OFR2 gives MoNi5 (P-62m) a ΔHf of -0.04 eV atom⁻¹.
r²SCAN predicts that LuY2Fe9 (R-3m) (remark: doubtful: it includes the strain energy of another functional's geometry) has a ΔHf of 0.05 eV atom⁻¹.
MACE-MPA-0 (machine-learned potential) predicts that Ga4AgPd3Ca2 (P-4m2, no. 115) has a ΔHf of -0.63 eV atom⁻¹.
PET-OMat-S (machine-learned potential) predicts that Cd2MgSSe2 (P3m1, no. 156) has a ΔHf of -0.74 eV atom⁻¹.
PET-OMat-S (machine-learned potential) gives Au3V (Pm-3m, no. 221) a ΔHf of 0.08 eV atom⁻¹.
PBEsol predicts that CaSrNI (P-6m2, no. 187) (P3m1-ordered, unlike-pair fraction 0%) has a ΔHf of -1.29 eV atom⁻¹.
r2SCAN+rVV10 predicts that In2CuAgNi2 (P-6m2, no. 187) has a ΔHf of 0.11 eV atom⁻¹.
r²SCAN gives CaTl2Bi2 (P63/mmc) a ΔHf of -0.27 eV atom⁻¹.
PBEsol gives PbTe2 (I4/mcm, no. 140) a ΔHf of -0.20 eV atom⁻¹.
HSE06 gives ordered MgSn0.5Ge0.5P2 (I-4, no. 82) a ΔHf of -0.37 eV atom⁻¹.
rev-vdW-DF2 predicts that AuZrMg (P4/nmm, no. 129) has a ΔHf of -0.47 eV atom⁻¹.
LDA gives Cr2VTiN4 (Pmmm, no. 47) (remark: doubtful: it includes the strain energy of another functional's geometry) a ΔHf of -1.15 eV atom⁻¹.
HSE06 gives Mn2CuIO6 (R3, no. 146) (remark: doubtful: it includes the strain energy of another functional's geometry) a ΔHf of -0.88 eV atom⁻¹.
BEEF-vdW gives CoFe7 (R-3m, no. 166) a ΔHf of -0.03 eV atom⁻¹.
AM05 predicts that AlFeCr7Ta3 (P3m1, no. 156) (remark: doubtful: it includes the strain energy of another functional's geometry) has a ΔHf of -0.13 eV atom⁻¹.
PET-MAD-S 1.6 (machine-learned potential) predicts that Ge3Pb4C3 (R3m, no. 160) has a ΔHf of 0.73 eV atom⁻¹.